{"formula": "rock-salt tantalum carbide", "sg": "Fm-3m", "case": "(001) face, film thickness 4.4 Å", "xc": "DFT (PBEsol)", "theoretical band gap [eV]": 0.00}
{"formula": "Ta2MoWSi2C6", "sg": "Cm", "xc": "DFT (r2SCAN)", "transverse speed of sound in a polycrystal [km/s]": 3.273, "elastic Debye temperature [K]": 471.7}